Computed values

crystal & symmetry & system & method & remark & result \\
\hline
TlYSe₂ & R3̄m & - & r2SCAN+rVV10 & - & formation energy -1.61 eV per atom \\
Ga2Te2S & Cc & - & r2SCAN+rVV10 & - & density 4.99 g/cm³; energy above competing phases 27 meV/atom; cohesive energy 3.34 eV/atom \\
Sr3Mg2O5 & Immm & - & r²SCAN & - & formation energy -2.73 eV per atom \\
ZnAl & R-3m & (10-14) surface & r2SCAN+D4 & - & work function 4.09 eV \\
Na₄Sn & I4/m & - & anisotropic Eliashberg theory in PBEsol, with spin-orbit coupling & - & superconducting temperature by anisotropic Eliashberg theory, with spin-orbit coupling 0.0 K \\
YCu₂Si₂ & I4/mmm & (103) face & r²SCAN & - & surface energy 1.42 J/m² \\
SrMgAg₂ & Pna2₁ & - & r²SCAN & - & bulk modulus 44 GPa \\
Er2CuS & Cmcm & - & r²SCAN & 4f moments left out & magnetic moment 0.00 μB per atom \\
La₂Pd₂In & P4/mbm & - & anisotropic Eliashberg theory in r2SCAN & - & superconducting temperature by anisotropic Eliashberg theory in r2SCAN 1.5 K \\
BaTaS3 & P63/mmc & start: PBEsol & G₀W₀@PBEsol & - & quasiparticle weight Z at the Fermi level by G0W0 from PBEsol 0.637; narrowing of the bands at the Fermi level by G0W0 from PBEsol -13 %; occupied bandwidth by G0W0 from PBEsol 7.33 eV \\
Ruddlesden–Popper Ba₃Zr₂O₇ & - & - & r2SCANh & - & theoretical least direct gap 4.70 eV; theoretical band gap with spin-orbit coupling 4.57 eV; density 6.11 g/cm³; energy above competing phases -1 meV/atom \\
RhZn7 & Fm-3m & - & r2SCAN, from the optical spectrum & - & plasma energy of the free electrons 6.62 eV \\
La₂CuBi₄ & P4̄m2 & - & r2SCAN+rVV10 & - & theoretical band gap 0.00 eV \\
ZnAl4As4Se & R3m & - & HSE & - & magnetic moment 0.00 μB per atom \\
Sc₅Al₄ & P6₃/mcm & - & r²SCAN & - & width of the hyperbolic range of photon energy 0.00 eV; chroma C* 7; lightness L* 77; redness a* 5; yellowness b* 6; least plasma energy over polarisations 1.61 eV \\
BaIn₂Bi & Cmcm & - & r2SCAN+rVV10 & - & density 7.34 g/cm³; energy above competing phases 68 meV/atom; cohesive energy 3.08 eV/atom; states at Fermi level 0.38 per eV per atom \\
Ga₄SnSb₂Te & I4̄ & - & r2SCAN+rVV10 & - & formation energy -0.18 eV per atom \\
CdZn₂S₃ & Cc & - & Boltzmann equation in r2SCAN & - & share of the lattice thermal conductivity that is tunnelling between modes at 300 K by the Boltzmann equation in r2SCAN 1.25 %; ratio of the best direction's lattice thermal conductivity to the worst's at 300 K by the Boltzmann equation in r2SCAN 1.14; lattice thermal conductivity in its worst direction at 300 K by the Boltzmann equation in r2SCAN 9.83 W/(m K); mean width of the phonons, as a share of their frequency, at 300 K by the Boltzmann equation in r2SCAN 1.40 %; mean lattice thermal conductivity in r2SCAN at 300 K 10.5 W/(m K) \\
Ca₄OF₆ & P4₂/nmc & - & HSE & - & theoretical band gap 6.46 eV \\
HgZnSeS & R3m & - & r2SCAN+rVV10 & - & lattice thermal conductivity in its best direction at 300 K by the Boltzmann equation in r2SCAN 2.01 W/(m K) \\
Cu3Au-type PaIr₃ & - & (110) face & r²SCAN & - & work function 4.00 eV \\
Ca4Sb2Te & I-42d & - & HSE & - & lattice thermal conductivity in its best direction at 300 K by the Boltzmann equation in HSE06 1.64 W/(m K) \\
MgCdSn₂P₄ & I4̄ & temperature: 600, bands: hse06, carriers: electrons, doping: 19 & r2SCAN's bands fitted to HSE06's (with spin-orbit coupling) & - & band gap of the bands used, in HSE06 with spin-orbit coupling 1.72 eV \\
B2 ScIr & Pm3̄m & - & r²SCAN & - & phonon-limited resistivity at 300 K along the best direction in r2SCAN 3.20 μΩ cm \\